Calculated properties

formula; space group; method; result; measured
CuRh2Se4; Fd-3m; r2SCAN; Fermi velocity 1.79 10⁵ m/s; -
Sc₂TcH₂; I4/mmm; PBE; "density 5.08 g/cc; energy relative to competing phases 158 meV/atom; cohesive energy per atom 4.28 eV per atom; density of states at the Fermi level 0.72 per eV per atom"; -
NaLi5Sn2; I-42d; r2SCAN; "spectral width of the transparent region above the lowest plasmon frequency 0.00 eV; photon-energy span of the hyperbolic band 0.00 eV; metric chroma (C*) 39; CIELAB L* 51; CIE a* 7; color coordinate b* -39"; -
ZrBeAs; P4/nmm; r2SCAN; "density 6.21 g/cc; cohesive energy per atom 4.61 eV per atom; density of states at the Fermi level 0.422 per eV per atom"; -
Tl₂ZnGeTe₄; I4̄2m; r2SCAN+rVV10; enthalpy of formation -0.33 eV per atom; -
Pb2PoTe; P4/mmm; r2SCAN+rVV10; volume per atom 35.2 Å3/atom; -
Pr₄Sc₃Rh₅O₁₈; P2₁; r2SCAN; "ion-clamped dielectric constant 7.72; min. optical phonon freq. 39 cm^-1; maximum zone-center phonon frequency with LO-TO splitting 705 cm^-1; largest principal refractive index 2.87; largest principal Born effective charge of Sc 5.01 e"; -
lead tungsten oxide (PbWO₄); Cc; HSE06; total magnetic moment per atom 0.00 μB/atom; -
SrBiO₂I; Cmcm; HSE06; calculated Eg (direct) 4.27 eV; -
BaHgSe₂; Cmc2₁; r2SCAN with independent particles and vdW-DF-cx's gap; "ion-clamped dielectric constant within the independent-particle approximation (IPA) 8.90; variation of the optical absorption onset with polarisation 0.41 eV"; -
Mg3Au2Bi; P4/mmm; phonons alone in r2SCAN, at 300 K; electronic mean free path ℓ at T = 300 K calculated with r²SCAN 8.7 nm; -
hexagonal gallium mononitride; -; HSE06; "calculated Eg (direct) 3.21 eV; density 6.11 g/cc; energy relative to competing phases -554 meV/atom"; band gap = 3.42 eV (wurtzite, 300 K), density = 6.15 g/cm³ (298 K)